{"formula": "regular As-As bond with added H near the interface of Al2O3 on As-terminated In0.5Ga0.5As(001)", "case": "in the In0.5Ga0.5As, 1.2 Å away from interface 1 with Al2O3, top (001) face, arsenic termination", "xc": "hybrid DFT (HSE06)", "remark": "one site in one model; shallow levels aren't counted; includes a wider rearrangement of the stack", "stable charge from the valence band maximum to the conduction band minimum of In0.5Ga0.5As [e]": 1}